Calculated properties

With DFT (PBE), we obtain for AlIr [R-3m, No. 166] an average DOS within approximately ±0.2 eV of the Fermi level of 0.527 states/eV per atom and a mean Fermi velocity ⟨v_F⟩ of 6.873 10⁵ m/s. Calculations on PtAgCu4 [Cm, No. 8] with DFT (PBE) yield a density ρ of 11.30 g/cm^3, an average distance from each atom to its closest neighbor of 2.579 angstrom, a unit-cell edge length a of 8.543 angstrom, a unit cell dimension b of 3.824 angstrom, a c of 5.327 angstrom and an angle between the a and c axes of the conventional cell of 109.8 degrees.